At the r2SCAN+rVV10 level, AgAl2AsSe2 [I-4m2] shows a calculated density of 4.59 g/cm^3, an E_compound − E_competing phases of 35 meV/atom and a cohesive energy of 3.84 eV atom⁻¹.
According to DFT (r2SCAN), SrRh3Tl5 [P6/mmm] (remark: the magnetic order is undecided) has a net spin moment of 0.08 μ_B/atom.
At the rev-vdW-DF2 level, monoclinic LaBiOS2 shows an E_exf per unit area of 34.0 meV Å⁻².
At the r2SCAN+rVV10 level, ordered CuTe0.25S0.75 [R-3m] shows a heat of formation of -0.20 eV atom⁻¹.
According to a calculation of effective masses (r2SCAN on HSE06's structure, without spin-orbit coupling), TlAsO3 [R-3] has a mh* along the lightest direction of 0.38 m₀, a hole effective mass in the heaviest direction of 2.95 m₀, a vertical energy spacing from the valence band edge to the next band below of 0.98 eV, a smallest splitting between the lowest and next conduction bands near the conduction band minimum of 2.08 eV and a closest approach in energy of the top valence band to the next lower band around the VBM of 0.74 eV.
At the r2SCAN+rVV10, from the optical spectrum level, CsCu3S3 [P-62m] shows an intraband plasma frequency of 3.50 eV.
At the DFT-PBEsol level, NaAsS2 [C2/c] (remark: without LO-TO splitting) shows a highest Γ-point phonon frequency of 353 cm-1.
At the hybrid DFT (HSE06) level, CaSnTe2 [P4/mmm] shows a computed E_gap of 0.50 eV.